Simulation summary

| Formula | Symmetry | System | Functional | Remark | Result |
|---|---|---|---|---|---|
| pristine Si(100) in the p(2×2) asymmetric-dimer structure | - | one impact of a neutral 25 eV Ar atom, perpendicular impact on a slab at 0 K, lateral offsets of 1.79 Å from an uppermost Si and 0.84 Å from Si lying 1.4 Å below the top, depth positive below the highest host atom | r²SCAN molecular dynamics | one trajectory, not a mean | slab kinetic energy at 36.9 fs 3.33 eV; slab kinetic energy at 40.2 fs 4.78 eV; slab kinetic energy at 78.7 fs 10.98 eV; slab kinetic energy at 180.7 fs 6.50 eV; slab kinetic energy at 297.7 fs 7.41 eV; slab kinetic energy at 378.7 fs 9.00 eV |
| Ge(GeH₃)₂(OH)–GeH₃ in aqueous solution | - | reactant, before attack at the bond written as a dash | ωB97M-V/SMD//B3LYP-D4 | - | Ge-Ge Wiberg bond order (bond to the leaving group) 0.95; central Ge atomic charge (IAO) 0.46 e; IAO partial charge of the leaving germanium atom 0.26 e; energy of the highest occupied molecular orbital -8.948 eV; E(LUMO) (may correspond to a diffuse state) 0.971 eV |
| ZnO:F (P63mc, [F] = 1.2×10²¹ cm⁻³, 2.78% of O sites) | - | neutral dopants on a regular lattice, r2SCAN cell of the dopant-free crystal, SOC off | LAK on r²SCAN geometries | not checked against measurements | E_F − E_CBM 1.168 eV |
| clean monoclinic HfO₂(1̄11) surface | - | surface O atom (bonded to 2 Hf, and to B of the adsorbate; level with the adsorbate-free surface's top heavy atom) beside reacted B2H6 (rearranged), adsorbed at an areal density of 0.76/nm² | r²SCAN ΔSCF on r²SCAN+rVV10 geometries | its lab check passed, but had no case like this; other products may be lower | O 1s binding energy (referenced to the vacuum level of the adsorbate-free surface, calibrated to one measured line) 536.20 eV; O 1s core-level shift with respect to the substrate line 0.71 eV; initial-state contribution to the O 1s core-level shift relative to the substrate peak 0.01 eV; final-state (screening) contribution to the O 1s binding energy shift from the substrate line 0.70 eV |
| alpha-quartz silicon(IV) oxide | P3₂21, No. 154 | osmium at the silicon position, total magnetic moment 1 μB for q = +1 and 0 μB for q = 0 | HISS | the spin is unsure; this method missed its lab check | (+1/0) CTL above the VBM 3.62 eV; (+1/0) CTL below the CBM 5.35 eV |
| α-Al2O3 | R-3c | interstitial B | HSE06 hybrid DFT | this charge state isn't settled | shortest B–O separation, defect charge +3 1.38 Å; shortest B–O separation, defect charge +1 1.54 Å; shortest B–O separation, defect charge -3 1.51 Å |
| freestanding ZrO₂ membrane with (110) faces and 6 cation layers, derived from the tetragonal P42/nmc polymorph | - | planes indexed using lattice constants 3.6, 3.6, 5.2 Å, after adsorption of 2 H₂O on each face of the 26 Å² cell | one-shot HSE06 on r²SCAN+rVV10 orbitals and geometries | the same calculation in r2SCAN+rVV10 missed its lab check | surface energy per unit area (mean of both faces, relative to the crystal and free H2O at 0 K) -0.11 J m⁻²; adsorption energy per H₂O relative to the bare film (negative if favorable) -1.566 eV |
| amorphous Si2N2O | - | one Ne atom, at one cell's bottleneck, in a ring of 5 Si, 4 N and 1 O atoms, centred 2.07 Å from the nearest atom of the undisturbed glass, closest contact Ne to N 2.31 Å | PBE0-D3(BJ) on r²SCAN+rVV10 geometries | not checked against measurements; a learned potential made the glass | activation energy for permeation, from the gas phase to the top of the easiest path through the glass 1.91 eV; activation energy for diffusion, from the most stable site to the top of the easiest path through the glass 1.82 eV |
| clean β-Si₃N₄(0001) | - | reaction Hf(NMe2)4 → Hf(NMe2)3* + NMe2* (dissociative adsorption), in-plane supercell area 1.50 nm² | ωB97M-V//r²SCAN+rVV10 | r2SCAN+rVV10 missed its lab check on barriers; a higher saddle may lie on the way; other bonds change too; the saddle may be that of another motion | reverse barrier 0.48 eV |
| wurtzite GaN | P63mc | Sr on Ga's site, charge -1, no free-carrier scattering, 1e20 defects/cm³ | r²SCAN + T-matrix and Boltzmann transport | this method missed its lab check on dopants that give free carriers; the defect's scattering is probably a little low | average defect scattering rate of 1 THz phonons from the force-constant difference alone 0.30 ns⁻¹; average defect scattering rate of 1.5 THz phonons from the force-constant difference alone 1.8 ns⁻¹; average defect scattering rate of 2 THz phonons from the force-constant difference alone 8.8 ns⁻¹; average defect scattering rate of 3 THz phonons from the force-constant difference alone 220 ns⁻¹; average defect scattering rate of 4 THz phonons from the force-constant difference alone 76 ns⁻¹; average defect scattering rate of 6 THz phonons from the force-constant difference alone 39 ns⁻¹ |
| N dangling bond (backed by three Ga) with S in place of the N near the interface of Al2O3 on Al0.25Ga0.75N(0001) | - | 1.2 Å inside Al₀.₂₅Ga₀.₇₅N from interface 2, Al₂O₃/Al₀.₂₅Ga₀.₇₅N on the (0001̄) N face | HSE06 hybrid DFT | one site in one model; not checked against measurements | passivation reaction energy (negative if exothermic) exchanging atoms with orthorhombic S8 and N2 molecules (Fermi level at mid-gap of Al0.25Ga0.75N) -1.94 eV |
| Al | Fm-3m | step along [010] on the (100) surface, unreconstructed, one layer high | DFT (PBEsol) | not checked against measurements; not converged with the slab's thickness or the k-mesh; not resolved from the numerical error | step-step interaction coefficient A (energy per unit length A/w², terrace width w) -125 meV Å |
| hafnon (hafnium(IV) silicate) | - | oxygen–silicon divacancy, charge -3, spin 1/2, about Cs symmetry, nucleus: O with 1 Si at 1.63 Å and 2 Hf at 2.19 Å, 2.19 Å from the atom with the most spin | PBEsol on HSE06 geometries | - | ¹⁷O hyperfine coupling (A_xx + A_yy + A_zz)/3 -14.6 MHz; axial component of the ¹⁷O hyperfine tensor, (A∥ − A_iso)/2 -1.78 MHz; ¹⁷O NQCC -3.17 MHz; Voronoi spin population of the atom 0.074 electrons |
| Ti(0001) with 0.8 I per nm² on its terrace | - | etch step *TiI + *I → TiI2(g) (the Ti is an adatom, and takes I from the terrace), 1.19 nm² cell | rev-vdW-DF2//r²SCAN+rVV10 | not checked against measurements; its electronic state is in doubt; r2SCAN+rVV10's magnetism here may be an artefact | reaction energy to the adsorbed products, before desorption -0.01 eV |
| single gas-phase pair of neutral Ag and Tl atoms | - | lowest-energy electronic solution found, interaction potential in units of the bare nucleus–nucleus Coulomb energy | scalar-relativistic r²SCAN | not checked against measurements | screening function Φ(R = 0.9 Å) 0.00823; screening function Φ(R = 1 Å) 0.00585; screening function Φ(R = 1.1 Å) 0.00417 |
| bare Ru(0001) versus amorphous SiO2 with 4.1 OH per nm² | - | initial uptake of MoCl5 after the inhibitor butylphosphonic acid (100 Pa; a full layer wherever it stays), precursor at 10 Pa | transition-state theory on optB88-vdW//r²SCAN+rVV10 (no better than guessing on published processes) | r2SCAN+rVV10 missed its lab check on sticking probabilities; first steps on ideal surfaces, not a film's selectivity; one patch of a glass that a learned potential made; the limits are for a further step that takes 1 s or no time; the slab has a lower form; this approach missed its lab check on selectivity; uptake on SiO2 is rough | lower bound on log10(r_uptake on Ru(0001) / r_uptake on SiO₂) at 250 °C -29.0; upper limit of the log10 uptake-rate ratio Ru(0001)/SiO₂ at 250 °C 2.4 |